DFT results

Ti3WAl2 in P4/mmm, rhenium incorporated on the tungsten sublattice, 1 out of 4 by hybrid DFT (HSE06) => substitution energy -1.04 eV
Ta3Ni in Pm-3n, Sc substituting for Ta, 1 in 24 by DFT (r2SCAN) => substitution energy 0.17 eV
Sr3V2O8 in R-3m, Ta substituting for V, 1 in 4 by DFT (r2SCAN) => substitution energy -0.33 eV
Mg2PtGaO6 in R3, Cd substituting for Ga, 1 in 4 by DFT (r2SCAN) => substitution energy 3.56 eV